Calculated properties

| Compound | Symmetry | Functional | Remark | Lowest zone-center optical phonon frequency (negative if imaginary) [1/cm] |
|---|---|---|---|---|
| ordered Sr<sub>0.25</sub>Ca<sub>0.75</sub>Ag | P3m1 | PET-OMat-S (machine-learned potential) | - | 28.59 |
| Ta<sub>5</sub>Cr<sub>3</sub> | P4/mmm | GGA-PBEsol | - | 30.63 |
| Os<sub>6</sub>BSi<sub>2</sub> | P-62m | PET-OMat-S (machine-learned potential) | - | 40.45 |
| Pb3NiO4 | R-3c | MACE-MPA-0 (machine-learned potential) | - | -176.4 |
| Nb<sub>6</sub>Pd<sub>3</sub>Au | Amm2 | PET-OMat-S (machine-learned potential) | - | 50.76 |
| HgCdSTe | R3m | PET-MAD-S 1.6 (machine-learned potential) | - | 21.23 |
| Hf<sub>2</sub>VNiSi<sub>4</sub> | Pmm2 | PET-OMat-S (machine-learned potential) | doubtful: it relaxed to a cell whose proportions differ from the given one's by over 8% | 33.71 |
| ZnGaSiN<sub>3</sub> | Cc | MACE-MPA-0 (machine-learned potential) | - | 138.4 |
| NaScSSe | R3m | GGA-PBEsol | - | 136.7 |
| RuFe<sub>2</sub>Al<sub>3</sub> | P4/mmm | GGA-PBEsol | - | 148.8 |
| La<sub>3</sub>FeIn | Pm-3m | r²SCAN | - | -86.43 |
| LiSr<sub>2</sub>CuO<sub>4</sub> | P4/mmm | vdW-DF2 | - | 103.9 |
| Ir<sub>3</sub>Ge | Pm-3m | SevenNet-l3i5 (machine-learned potential) | - | 60.76 |
| L12 Cu<sub>3</sub>Ag | Pm-3m | EAM (force field) | - | 118.2 |
| CaCoNiSi<sub>2</sub> | I-4m2 | DFT-LDA | - | 198.7 |
| Sr<sub>4</sub>Pd<sub>3</sub>Sn | Pmm2 | PET-OMat-S (machine-learned potential) | - | 36.91 |
| Zr<sub>4</sub>InGaC<sub>2</sub> | R-3m | GGA-PBEsol | - | 60.34 |
| PtAgCuAl | Pmmm | EAM (force field) | doubtful: it relaxed to a cell whose proportions differ from the given one's by over 8% | 106.7 |
| Fr<sub>2</sub>PtF<sub>6</sub> | Fm-3m | PET-MAD-S 1.6 (machine-learned potential) | - | 53.60 |
| MgSc<sub>2</sub>ZrO | P4/mmm | MACE-MPA-0 (machine-learned potential) | - | 150.8 |
| C<sub>6</sub>H<sub>16</sub>ClN | P31c | r²SCAN+D3(BJ) | - | 44.01 |
| CsCdSb | P6<sub>3</sub>mc | MACE-MPA-0 (machine-learned potential) | - | 11.18 |
| CsK<sub>2</sub>TlCl<sub>4</sub> | P2/m | PET-OMat-S (machine-learned potential) | - | 26.08 |
| BeAsP | Pna2<sub>1</sub> | PET-OMAD-S (machine-learned potential) | - | 87.52 |